Simulation summary

1. EuAu4Si2 (Cmmm, #65): r2SCAN density 12.53 g cm⁻³, energy relative to the most stable decomposition products -41 meV atom⁻¹, cohesive energy 4.06 eV atom⁻¹, total DOS at the Fermi energy 0.46 per eV per atom
2. In(OH)2F·H2O (P2_1, #4): HSE06 calculated smallest valence-to-conduction band separation at the same k-point 5.29 eV
3. Th13Co8Au6Pb13 (R3, #146): r2SCAN formation enthalpy -0.43 eV atom⁻¹
4. AcTaO4 (I4_1/a, #88): PBE density 8.38 g cm⁻³, energy relative to the most stable decomposition products -66 meV atom⁻¹, cohesive energy 7.28 eV atom⁻¹